Simulation summary

| Formula | Symmetry | System | Theory | Remark | Result |
|---|---|---|---|---|---|
| Zr3Mo2WN6 | P3m1 | - | SevenNet-l3i5 (machine-learned potential) | - | shear modulus (VRH average) 98.18 GPa; Young's modulus (Voigt–Reuss–Hill average) 263.5 GPa; c11 373.3 GPa; c12 207.5 GPa; c13 204.4 GPa; c33 559.0 GPa |
| SrFe2P4O14 | P-1, no. 2 | opposite spins on successive (001) layers | PBE | doubtful: it includes the strain energy of another functional's geometry | E − EFM (reference started ferromagnetic) -27.83 meV per Fe atom |